DFT results

## Cu₃Hf₅In₃Pt₂Sn₂ (Cm)
r²SCAN results
volume: 20.3 Å³ per atom

## B₃O₆Y (Cccm)
r2SCAN+rVV10 results
volume: 9.7 Å³ per atom

## Ba₃₅GdGe₁₆O₄ (P4/m)
r²SCAN results
volume: 35.9 Å³ per atom

## HgO₆Ta₂ (Pbcn)
r²SCAN results
volume: 13.0 Å³ per atom

## C₈Hf₉Hg₅ (C2/m)
r²SCAN results
volume: 15.7 Å³ per atom

## GaNi₄Zn₃ (I4/mmm)
PBEsol results
volume: 11.6 Å³ per atom

## Ba2HfTaO6 (P-3m1)
r²SCAN results
volume: 14.1 Å³ per atom

## Ge₂Mg₃Nb₂O₁₂ (P1̄)
r2SCAN+U results
volume: 11.5 Å³ per atom

## PtCu (P-6m2)
r²SCAN results
volume: 13.7 Å³ per atom

## Zn2FeRu(P2O7)2 (P-1)
r2SCAN+D4 results
volume: 11.0 Å³ per atom

## Al2BiSb (R3m)
r2SCAN+rVV10 results
volume: 30.5 Å³ per atom

## AgF₆GeLi (P3̄1c)
HSE06 results
volume: 13.5 Å³ per atom